DFT results

H/Si(111) (1 ML, one H on each top Si), surface Si atom (bonded to H and 3 Si; 1.0 Å below the adsorbate-free surface's top heavy atom) beside reacted H2O2 (split into 2 × OH (on Si)), θ = 0.87 nm⁻² by HSE06 ΔSCF on r2SCAN+rVV10 geometries (remark: other products may be lower) -> core-level Si 2p3/2 binding energy (from the vacuum level of the adsorbate-free surface, calibrated to one measured line) 104.12 eV, core-level Si 2p3/2 binding-energy shift (relative to the substrate's own line) 0.06 eV